amorphous InGaZnO4 of low density (4.75 g/cm³), O atom (bonded to 1 In and 2 Ga; 3.08 Å from the defect) at an O vacancy (charge 0; the missing O was bonded to 1 Ga and 2 Zn; nearest metals Ga at 1.5 Å, Zn at 1.7 Å, Zn at 2.8 Å, In at 3.1 Å and Ga at 3.6 Å); LAK on r²SCAN geometries (remark: such values missed their lab check; a learned potential made the glass; the sign means little, as η is near 1); electric quadrupole coupling constant C_Q of the O-17 nucleus: 3.58 MHz